| Compound | Space group | Case | Theory | Remark | Result |
|---|---|---|---|---|---|
| amorphous multicomponent oxide with In, Ga and Zn cations in a mole ratio of 1:3:6 | - | O atom (bonded to 1 In and 3 Zn; to 1 In, 1 Ga and 2 Zn without the defect; 3.96 Å from the defect) at an O vacancy (charge +2; the missing O was bonded to 1 Ga and 2 Zn; nearest metals Zn at 2.3 Å, Zn at 2.4 Å, Zn at 2.9 Å, Ga at 3.0 Å and Ga at 3.1 Å) | HSE06 on r2SCAN geometries | such values missed their lab check; a learned potential made the glass; includes a lasting rearrangement of the glass | ¹⁷O quadrupolar coupling constant C_Q 1.04 MHz |
| entrance-channel complex of gas-phase protonolysis, Hf(N(CH3)2)4 + HCOOH → Hf(N(CH3)2)3(HCOO) + HN(CH3)2 | - | S = 0 | PW6B95-D3(BJ)//ωB97X-D3(BJ) | not checked against measurements | H − H(separated reactants) at 298 K -42.3 kJ/mol |
| amorphous In2O3 | - | In atom (bonded to 5 O; 2.60 Å from the defect) at two interstitial H from a split H2 (charge 0; as one H on metal and a hydroxyl; the metals nearest to either H are In at 1.9 Å, In at 2.1 Å, In at 2.6 Å, In at 2.6 Å and In at 3.1 Å) | r2SCAN | not checked against measurements; a learned potential made the glass; includes a lasting rearrangement of the glass; with the core hole its sign may differ | initial-state ΔBE(In 1s) vs. the In mean in the defect-free film 0.22 eV; In 1s BE shift (initial state only, same atom, defective minus pristine) 0.09 eV |
| wurtzite GaN with 8.33% Ca and 8.33% Hf on the cation sublattice | - | (0001) film, equibiaxial strain -2%, one SQS realization (Ga40Ca4Hf4N48), lowest unconstrained path found for polarization switching in 48 f.u. | r2SCAN+rVV10 | not checked against measurements | barrier height for polarization switching 110.2 meV per formula unit |
| cubic Al3Lu | Pm-3m, no. 221 | additional atom of chlorine, on an Al site, having kicked out the Al atom | r2SCAN | a host atom left its site as it relaxed | Ω_rel (supercell size: 216 sites) 32.6 Å³; d_min(defect–Al) 2.76 Å |
| IrF3 on Ir(100) | - | - | rev-vdW-DF2 | this method missed its lab check on binding energies | harmonic-oscillator adsorption free energy at 10 Pa, 200 °C -3.09 eV; harmonic-oscillator adsorption free energy at 10 Pa, 300 °C -2.80 eV; harmonic-oscillator adsorption free energy at 10 Pa, 400 °C -2.52 eV |
| HfSiO4 | I41/amd | Ti on Hf's site next to a vacancy of O, charge 0, atom: Ti with 7 O at 2.02 to 2.24 Å, part of the defect | HSE06 ΔSCF on r2SCAN geometries | such values missed their lab check, which had only other elements; less sure, as charge may have moved towards the hole | Ti 2p BE shift referenced to the titanium-on-hafnium defect with charge 0 -1.37 eV |
| wurtzite AlN | P63mc | Ca on Al's site next to interstitial H, charge +1, spin 1/2, about C1 symmetry, nucleus: Al with 4 N at 1.85 to 1.94 Å, 1.94 Å from the atom with the most spin | HSE06 | the isotropic part lacks core polarization | aluminum-27 A-tensor principal value closest to zero -19.9 MHz; intermediate-magnitude principal value of the ²⁷Al hyperfine tensor -22.7 MHz; largest-magnitude principal value of the ²⁷Al hyperfine tensor -23.6 MHz |
| H interstitial in an amorphous In-Sb mixed oxide (In:Sb = 5:1 by moles of metal) | - | - | HISS | a learned potential made the glass; not checked against measurements; some of its traps are shallow in r2SCAN, and may ionise in a larger cell | standard deviation of the (+1/-1) charge transition level over sites 0.24 eV; σ[ε(+1/-1)] over sites, any downhill hops included for each charge state 0.27 eV |
| amorphous multicomponent oxide with In, Ga and Zn cations in a mole ratio of 2:1:2 | - | Zn atom (bonded to 4 O; 2.88 Å from the defect) at an O vacancy (charge 0; the missing O was bonded to 2 In and 2 Ga; nearest metals In at 1.9 Å, Ga at 2.1 Å, Ga at 2.2 Å, In at 2.4 Å and Zn at 2.9 Å) | HSE06 on r2SCAN geometries | such values missed their lab check; a learned potential made the glass; it may ionize in a larger cell | QCC C_Q for Zn-67 29.3 MHz |
| amorphous multicomponent oxide with In, Ga and Zn cations in a mole ratio of 5:1:3 | - | O atom (bonded to 3 In and 1 Zn; 2.24 Å from the defect) at interstitial H (charge -1; as H on metal; nearest metals In at 1.8 Å, In at 2.0 Å, Zn at 2.5 Å, Zn at 2.7 Å and In at 2.9 Å) | r2SCAN | not checked against measurements; a learned potential made the glass; usually not the lowest form at this charge; without the cell's charged background, about 0.2 eV higher per unit of positive charge; with the core hole its sign may differ | initial-state ΔBE(O 1s) vs. the O mean in the defect-free film 0.17 eV; O 1s BE shift (initial state only, same atom, defective minus pristine) -0.20 eV |
| cubic RuAl | Pm-3m, no. 221 | Ru-site Re (Re_Ru) | r2SCAN | not checked against measurements | dissolution energy of Re with elemental bulk Re and Ru as reference states 1.24 eV |
| an O vacancy near the interface of HfO2/SiO2 on Si(110) | - | 0.5 Å into the amorphous SiO2 from interface 1, the upper (110) face of Si against SiO2, total charge +1, reaction: among the atoms of Si-H-Si, a step that breaks Si-H and forms Si-Si and O-H | HISS + transition-state theory with a kT/h prefactor | one path at one site in one model; a more direct path may be much lower; more than one step, with one saddle converged; not checked against measurements | log10(kf/s⁻¹) with zero-point energy correction at 125 °C -6.8; log10(kf/s⁻¹) with zero-point energy correction at 400 °C 1.5 |
| monoclinic HfO2 | - | Hf-site Sc neighboring Hf-site Si (Sc_Hf–Si_Hf), charge-state-specific ground-state geometry | r2SCAN | not checked against measurements | relaxation volume in charge state -2 with the Fermi level at the valence band maximum 6.6 Å³; relaxation volume for q = -2, EF at the CBM 4.9 Å³ |
| alpha-quartz GeO2 | - | O-vacancy-assisted migration of O-site S, path: the lowest for long-range travel along one line, charge +2 | r2SCAN | not checked against measurements | migration energy 2.91 eV |
| a shorted capacitor of polar (Pca21) Hf0.5Zr0.5O2 (001) between RuAl(110) electrodes | - | 8 cation planes thick, ordered alloy, CsCl-type RuAl strained to fit the film, abrupt single-domain model, polarization counted from cubic fluorite, with 1 O removed for each outermost cation at its top interface, polarized toward the top interface, planes counted from the interface that the polarization points away from | r2SCAN+rVV10 | not checked against measurements | mean cation Bader charge q_Bader in cation plane 1 2.47 e; mean cation Bader charge q_Bader in cation plane 2 2.67 e; mean cation Bader charge q_Bader in cation plane 3 2.67 e; mean cation Bader charge q_Bader in cation plane 4 2.67 e; mean cation Bader charge q_Bader in cation plane 5 2.67 e; mean cation Bader charge q_Bader in cation plane 6 2.67 e |
| metathesis reaction PtF6 + GeH4 → PtHF5 + GeH3F in the gas phase | - | - | PBE0-D3(BJ)//ωB97X-D3(BJ) | not checked against measurements; a species has a lower, rearranged form; strong spin-orbit coupling is left out | heat of reaction ΔH at 298 K -148.8 kJ/mol |
| MoSi2N4/MoSi2N4 bilayer at 0° twist in AbBcBbA BcCaCcB registry | - | anion sites in capitals, lowest plane first, at a biaxial strain of -4% | optB86b-vdW | not checked against measurements | E_VBM − E_vac (top side) -5.966 eV; CBM energy referenced to the top-surface vacuum level -3.349 eV |
| one O2 molecule on free-standing monolayer h-BN with a ten-atom hole (two fused rings) whose 8 rim atoms each carry one H | - | the relaxed defect's two sides differ, and one is called the upper, at the transition state for passing through | r2SCAN+rVV10 | the molecule can also react with the sheet; within the noise | fixed-sheet ν̃_harm of the 3rd highest guest mode 91 cm⁻¹; 4th largest harmonic eigenfrequency of the guest with the host lattice fixed 48 cm⁻¹; harmonic wavenumber of the guest with the sheet held still (5th highest mode, negative if imaginary) -46 cm-1; imaginary wavenumber along the reaction path (frozen sheet) 91 cm⁻¹ |
| aqueous cleavage of the Si-O bond of SiF3-OAl(OH)3⁻ (a cluster model of a silicate of Al) by HF with H3O⁺ | - | associative route in 1 M pre-associated etchant with 3 extra explicit solvent waters | LC-ωPBE-D3(BJ)/SMD//B3LYP-D4 | this method missed its lab check; the change with temperature is unreliable; the metal has fewer neighbors than in many solids, so may react far more easily than its film; the metal may hold too few waters; forms with a further bridge, which can be much lower, were left out | log10 of the Eyring rate constant per bond (s⁻¹) at 80 °C and 1 M preassociated etchant 6.2 |
| reaction of gaseous MoBr4 with 12 SiH2Cl2(g) to give solid MoSi2, 8 SiHCl3(g), 2 SiBr2(g) and 8 H2(g) | - | - | optB88-vdW//rev-vdW-DF2 | this method missed its lab check, putting depositions too far uphill | electronic contribution to the reaction energy -0.97 eV; reaction Gibbs energy at 200 °C with all gaseous species at partial pressures of 1 bar -3.48 eV; reaction Gibbs energy at 300 °C with all gaseous species at partial pressures of 1 bar -3.93 eV; reaction Gibbs energy at 400 °C with all gaseous species at partial pressures of 1 bar -4.38 eV |
| Au(111) surface carrying 3.4 adsorbed chlorine atoms per nm², with no termination before adsorption | - | 0.87 nm² supercell | r2SCAN+rVV10 | - | number of cleaved back bonds in the supercell 0 |
| 3C-SiC | - | Si-site Li (Li_Si), defect charge -1, spin moment 2 μB, concentration 1·10²⁰ cm⁻³, neglecting scattering by free electrons and holes | HSE06 (partly with r2SCAN force constants) + T-matrix and Boltzmann transport | the same calculation in r2SCAN missed its lab check on dopants that give free carriers; the defect's scattering is probably a little low; leaves out scattering by the defect's spin or reorientation; rough, as its electronic state depends on the k-points | average defect scattering rate of 2 THz phonons from the force-constant difference alone 0.48 ns⁻¹; average defect scattering rate of 3 THz phonons from the force-constant difference alone 2.8 ns⁻¹; average defect scattering rate of 4 THz phonons from the force-constant difference alone 12 ns⁻¹; average defect scattering rate of 6 THz phonons from the force-constant difference alone 240 ns⁻¹; average defect scattering rate of 8 THz phonons from the force-constant difference alone 130 ns⁻¹; average defect scattering rate of 12 THz phonons from the force-constant difference alone 120 ns⁻¹ |
| GaAs | F-43m | ordered alloy with Si on 1 of 8 Ga sites, neutral Ga7SiAs8 cell of symmetry F-43m, in shear on (111) along [11-2], other stresses relaxed | r2SCAN | - | d(Ga–As) of the most stretched bond at shear strain γ = 17.5% 2.482 Å; d(Ga–As) of the most stretched bond at shear strain γ = 21% 2.496 Å; d(Ga–As) of the most stretched bond at shear strain γ = 24.5% 2.513 Å; d(Ga–As) of the most stretched bond at shear strain γ = 28% 2.534 Å; d(Ga–As) of the most stretched bond at shear strain γ = 31.5% 2.560 Å; d(Ga–As) of the most stretched bond at shear strain γ = 35% 2.589 Å |